amorphous ternary oxide containing indium and gallium in a mole ratio of 2 to 1, Ga atom (neighbours O at 1.87, 1.91, 1.93, 2.09 and 2.10 Å; nearest metal Ga at 2.95 Å), defect-free, quenched sample 4
functional: HSE06 ΔSCF on r²SCAN geometries
remark: not checked against measurements; a learned potential made the glass
Ga 2p chemical shift in binding energy, referenced to the average of all Ga sites in the defect-free film: 0.47 eV